Task: estimate the DFT-r2SCAN result for an O atom (bonded to 1 Ga and 2 Zn; 3.01 Å from the defect) at an O vacancy holding one H (charge -1; as H on metal; the missing O was bonded to 1 Ga and 2 Zn; nearest metals Ga at 1.8 Å, Zn at 2.1 Å, In at 2.5 Å, Zn at 3.0 Å and Zn at 3.4 Å) in amorphous InGaZnO₄ (remark: such values missed their lab check; a learned potential made the glass; metals trap two of the electrons, and in HSE06 such forms are almost never as stable as charge +1; includes a lasting rearrangement of the glass; the sign means little, as η is near 1).
Answer: quadrupole coupling C_Q of ¹⁷O 3.53 MHz and field-gradient asymmetry η 0.98

Task: estimate the DFT-HSE06 result for B on Si's site next to Mg on Si's site in α-quartz SiO2 in P3221 (charge 0, spin 1/2, about C1 symmetry, nucleus: Si with 4 O at 1.57 to 1.66 Å, 4.27 Å from the atom with the most spin).
Answer: net spin on the atom (in its Voronoi cell) 0.000 electrons